Calculated properties

molybdenum silicide (MoSi2) (I4/mmm, tetragonal), anti-site disordering, Bragg–Williams order parameter 0.90, with 1 for perfect order and 0 for complete disorder, initialized ferromagnetically by DFT-PBEsol (remark: relaxed without spin) => density of states at the Fermi level 0.24 states/(eV atom), per-atom energy increase over the pristine crystal 0.156 eV per atom
loss of one F atom from adsorbed SiF3 to the Rh(100) surface, leaving SiF2* and F* by r2SCAN+rVV10//rev-vdW-DF2 (remark: the same calculation in rev-vdW-DF2 missed its lab check) => activation energy from the adsorbed reactant 1.13 eV
GaAlSb2 (P-4m2), Se on Sb's site, an ordered alloy by HSE06 + a hydrogenic model with r2SCAN's band mass (remark: spin-orbit coupling matters here, and is left out; this method missed its lab check) => trap level Et − Ev (+/0) 1.08 eV, trap depth Ec − Et (+/0) 0.01 eV
amorphous In-Ga-Zn oxide (In:Ga:Zn = 2:3:1), O atom (of a hydroxyl; neighbours In at 2.23 Å (which has 6 O), In at 2.26 Å (5 O), In at 2.40 Å (6 O); H at 0.984 Å; 0.98 Å from the defect) at interstitial H (charge +1; as a hydroxyl; nearest metals Ga at 2.5 Å, In at 2.6 Å, In at 2.6 Å, In at 2.8 Å and Zn at 3.2 Å) by HSE06 ΔSCF on r2SCAN geometries (remark: a learned potential made the glass; includes a lasting rearrangement of the glass; without the cell's charged background, about 0.2 eV higher per unit of positive charge) => O 1s core-level binding energy shift relative to the O average in the defect-free film 1.34 eV
conversion of Al(OH)2(NHAlF(OH)(H2O))(H2O) into Al(OH)2(NH2)(H2O) and AlF(OH)2(H2O) by reaction with H2O in water, in pure water, 1 M undissociated molecules, continuum solvation only by LC-ωPBE-D3(BJ)/SMD//B3LYP-D4 (remark: checked against only a few measurements) => Gibbs free energy change for the reaction at 25 °C -27.3 kJ/mol
amorphous In-Ga oxide (In:Ga = 1:1), Ga atom (bonded to 5 O; 3.94 Å from the defect) at an O vacancy with one H 3.2 Å away (charge -1; as H on metal; the missing O was bonded to 1 In and 2 Ga; the metals nearest to the vacant site are In at 1.7 Å, Ga at 1.7 Å, Ga at 2.2 Å, Ga at 2.6 Å and Ga at 3.5 Å) by DFT-r2SCAN (remark: not checked against measurements; a learned potential made the glass; metals trap two of the electrons, and in HSE06 such forms are almost never as stable as charge +1; includes a lasting rearrangement of the glass; without the cell's charged background, about 0.2 eV higher per unit of positive charge; with the core hole its sign may differ) => initial-state Ga 1s core-level binding energy shift relative to the Ga average in the defect-free film 0.20 eV, initial-state ΔBE(Ga 1s) vs. the same atom without the defect 0.15 eV
entrance complex for the RhCl2 + GeH3Cl abstraction channel of the gas-phase RhCl3 + GeH3 reaction, spin-1/2 state by PBE0-D3(BJ)//ωB97X-D3(BJ) (remark: not checked against measurements; a ground state's spin is unsure) => enthalpy at 298 K with respect to the infinitely separated reactants -251.7 kJ/mol
β-Si3N4(0001) with 6.0 NH2/nm² and 6.0 NH/nm², band of the bend of CH bonded to two C (mixed with the C-C stretch of CH bonded to two C; the 4th highest in wavenumber of 9 such; one mode per cell) at the reacting site after the step N-H* + SiPh(OMe)3 → N-SiPh(OMe)2* + MeOH, supercell cross-section 1.5 nm² by rev-vdW-DF2 (remark: such values missed their lab check in r2SCAN+rVV10; the product may have lower forms) => ω_harm 1068 cm^-1
gas-phase ligand exchange Pt(CH3)2(1,5-cyclooctadiene) + BCl3 → Pt(CH3)(1,5-cyclooctadiene)Cl + BCl2CH3, cod: 1,5-cyclooctadiene by transition-state theory with Eckart tunneling on ωB97M-V//ωB97X-D3(BJ) (remark: not checked against measurements; a far lower saddle may exist) => log10 of the fraction of collisions leading to reaction at 100 °C (high-pressure limit) -8.7, log10 of the fraction of collisions leading to reaction at 200 °C (high-pressure limit) -8.2, log10 of the fraction of collisions leading to reaction at 300 °C (high-pressure limit) -7.9, log10 of the fraction of collisions leading to reaction at 400 °C (high-pressure limit) -7.7
Si3N4 on the polar faces of Al0.25Ga0.75N, N atom (bonded to 1 H at 1.01 Å and 3 Ga at 1.95 to 1.96 Å; bonded to the added H; 4.0 Å into the Al0.25Ga0.75N from the interface at the metal face (0001) of Al0.25Ga0.75N) at interstitial H (charge +1; 3.9 Å into the Al0.25Ga0.75N from the interface at the metal face (0001) of Al0.25Ga0.75N) in a stack by DFT-HSE06 (remark: one small model of the interface) => q_IAO(N) in the ground state -0.80 e
α-AlF3(11-20) surface, reaction Al* + 3 F* + 3 SiI4(g) → Al vacancy + AlI3(g) + 3 SiFI3(g) at a top Al atom (originally bonded to 5 F), 1.39 nm^2 surface supercell by RPBE//r2SCAN+rVV10 (remark: r2SCAN+rVV10 missed its lab check on which materials etch) => overall ΔE per removed atom 1.61 eV
alpha-phase Al2O3 with a clean exposed (1-102) plane, ordered monolayer of the carboxylic acid C13H26O2 (R-COOH → RCOO* + H*, R = dodecyl, H* on a surface anion) by BEEF-vdW on rev-vdW-DF2 geometries (remark: this kind of calculation missed its lab check) => surface density that minimises the energy per molecule, of the two values 2.74 and 4.11 2.74 molecules/nm²
pristine (100) face of MgO, ordered monolayer of the thiol C6H6S (R-SH → RS* + H*, R = phenyl, H* on a surface anion), coverage 3.79 molecules nm⁻², 2 per surface cell by r2SCAN+rVV10 on rev-vdW-DF2 geometries (remark: this kind of calculation missed its lab check; such changes were mostly too negative; protons moved, so the layer isn't quite the equation's product) => work function change upon coating (vacuum level shift, no band bending) 0.78 eV
amorphous indium zinc oxide with an atomic In:Zn ratio of 1:3, O atom (bonded to 1 In and 3 Zn; 2.94 Å from the defect) at an O vacancy with one H 3.4 Å away (charge -1; as H on metal; the missing O was bonded to 3 In and 1 Zn; the metals nearest to the vacant site are In at 1.7 Å, Zn at 2.0 Å, Zn at 2.2 Å, Zn at 2.7 Å and Zn at 3.0 Å) by HSE06 on r2SCAN geometries (remark: such values missed their lab check; a learned potential made the glass; it may ionize in a larger cell; metals trap two of the electrons, and in HSE06 such forms are almost never as stable as charge +1) => ¹⁷O NMR quadrupolar coupling parameter C_Q 4.23 MHz
yttrium aluminum nitride (YAl3N4) (Cm, monoclinic), Nb(Al) defect, ordered alloy, Wyckoff position 2a, coordinated by 4 N at an average distance of 1.95 Å by DD-RSH-CAM => zero-phonon line energy E_ZPL for capture of a hole by the defect with charge +1 2.85 eV, relaxation energy E_rel (hole capture, initial charge +1) 0.85 eV, average phonon energy for hole capture in charge state +1 78 meV, Huang–Rhys factor (lower bound) for hole capture in the +1 charge state 11.0, classical energy barrier for hole capture by multiphonon emission at charge +1 1.17 eV, emission maximum assuming radiative hole capture by a center of charge +1 2.00 eV
CH3CH(CH3)OH* dissociation to CH3C(CH3)OH* and H* on the PhEt-covered Mo(110) surface (1.7 PhEt/nm²), 1.75 nm² cell, PhEt: ethylbenzene by harmonic transition-state theory on RPBE//rev-vdW-DF2 (remark: the search may have missed a lower arrangement of the layer; any barrier to entering the layer is left out; may be too fast, as any rise to the separated fragments isn't counted) => log10 of the reactive uptake coefficient at 300 °C, excluding site blocking by the layer -16.6
sphalerite ZnTe, vanadium-on-zinc substitution by r2SCAN+rVV10 with HSE06 band edges (remark: such peaks were too low in GaN; this method missed its lab check on levels) => PL peak position for radiative electron capture by the +1 charge state 1.29 eV
monoclinic ZrO2 (P21/c), Mg on Zr's site next to N on O's site, charge 0, spin 1/2, on the O site with 3 Zr at a mean 2.09 Å, about C1 symmetry, nucleus: Zr with 7 O at 2.06 to 2.28 Å, 3.02 Å from the atom with the most spin by DD-PBE0 on HSE06 geometries => e²qQ/h (⁹¹Zr) 34.3 MHz, ∫(ρ↑ − ρ↓) dV over the atom's Voronoi cell 0.009 electrons
hydroxylated monoclinic HfO2(-111) surface bearing 2.3 terminal OH, 2.3 bridging OH and 2.3 H2O per nm², reaction O-H* + BCl3 → O-BCl2* + HCl (first ligand exchange), slab area 1.31 nm² per cell by r2SCAN+rVV10 (remark: other bonds change too; charges from the smooth valence density) => transition-state Bader charge of the reacting oxygen atom -1.51 e, transition-state Bader charge of the reacting hydrogen atom 0.67 e, transition-state Bader charge of the reacting boron atom 2.19 e, transition-state Bader charge of the reacting chlorine atom -0.70 e
near-interface V_O for SiO2 on the polar c-plane faces of 4H-SiC, 3.1 Å into the amorphous SiO2 from interface 1, the Si face, (0001), of 4H-SiC against SiO2, total charge 0, reaction: Si-Si + NH3 → Si-NH2 + H-Si by DFT-r2SCAN (remark: one path at one site in one model; the bonds that change differ from those named; an end point may not be fully relaxed; the reactants have a lower arrangement; the products have a lower arrangement; not checked against measurements) => ΔE_rxn -0.90 eV
cobalt silicide (CoSi) (P213, cubic), one H atom captured by the Si monovacancy, hydrogen with 3 Co in its first coordination shell by RPBE on rescaled r2SCAN geometries (remark: not checked against measurements) => Eb of interstitial H to the vacancy (no ZPE, Eb > 0 for attraction) 1.25 eV, vacancy trap binding energy for the hydrogen interstitial (attraction positive, r2SCAN ZPVE included) 1.26 eV
nitrogen atom bound to the bare ruthenium(10-10) surface, adsorbate surface density 1.09 × 10¹⁸ m⁻² by vdW-DF2 => minimum N-Ru distance between adsorbate N and surface Ru 1.94 Å
gas-phase ion-pair formation e⁻ + Al(OH)(Me-amd)2 → Al(OH)(Me-amd)⁺ + Me-amd⁻ + e⁻, Me-amd: N,N'-dimethylacetamidinato by PBE0-D3(BJ)//ωB97X-D3(BJ) (remark: not checked against measurements) => Eth (thermochemical, 0 K) 8.23 eV
reaction cyclo[CH(Si)CHCHCHCH]* → (Cp)* + Si* on Si/Ti-terminated Ti5Si3(0001) by optB88-vdW//rev-vdW-DF2 (remark: the same calculation in rev-vdW-DF2 missed its lab check; the program warned about an electronic state) => activation energy from the adsorbed reactant 0.05 eV